At the r2SCAN meta-GGA level, AcBr2I (Cmcm) shows a volume of 34.9 Å³/atom. At the HISS level, Zr3NbTi4Ge4 (Amm2) shows a calculated bandgap energy of 0.00 eV. According to r2SCAN meta-GGA, triclinic LiMg₃Pt₄Sc₄ (P-1) has a volume of 18.2 Å³/atom. According to r2SCAN0, monoclinic Cl₄F₂Rb₂Sn (C2/m) (lattice parameters set to Rb₂GeF₂Cl₄ values) has a calculated direct band gap of 6.013 eV.